When a surface Ru atom (bonded to H, 6 Al and 4 Ru; level with the adsorbate-free surface's top heavy atom; one of 2 alike) beside reacted AsH3 (split into AsH (on Al and Ru) and 2 × H (on Ru)) on clean (110) surface of RuAl (areal coverage of 1.00 per square nanometer) is calculated with r²SCAN ΔSCF on r²SCAN+rVV10 geometries (remark: its lab check passed, but had no case like this; other products may be lower), the Ru 3d5/2 CLS relative to the substrate component is -0.02 eV, the initial-state Ru 3d5/2 chemical shift referenced to the substrate signal is 0.08 eV and the final-state component of the Ru 3d5/2 CLS (referenced to the substrate line) is -0.10 eV.